Simulation summary

HSE06-D3(BJ)//r2SCAN+rVV10 predicts that the reaction SiH4(g) + H* → SiH3* + H2(g) (exchange with a surface group; the molecule's Si atom gives one of its own H atoms to the leaving group, and takes the surface's) at a surface Si atom on H-passivated Si(001)-(2×1) with +3.0% biaxial in-plane strain (2.51 nm² simulation cell) (remark: not checked against measurements) has an adsorption energy before reaction (negative if bound) of -0.31 eV, a reaction energy (from the separated reactants to the separated products) of -0.27 eV, a reaction energy (from the separated reactants to the adsorbed products, before desorption) of -0.30 eV and a desorption energy of the gaseous product of 0.02 eV.
r2SCAN+rVV10 predicts that the etch step (*O)Si(CH3)3 + HI(g) → (*O)SiI(CH3)2 + CH4(g) (HI replacing CH3) on methyl-capped low-cristobalite SiO2(101) with 2.4 trimethylsiloxyl groups and 2.4 OH per nm² (in-plane supercell area: 1.63 nm2) (remark: not checked against measurements) has an adsorption energy before reaction (negative if bound) of -0.17 eV, a reaction energy (from the separated reactants to the separated products) of -1.04 eV, a reaction energy (from the separated reactants to the separated products, at the best site found) of -1.10 eV, a reaction energy (from the separated reactants to the adsorbed products, before desorption) of -1.24 eV and a desorption energy of the gaseous product of 0.20 eV.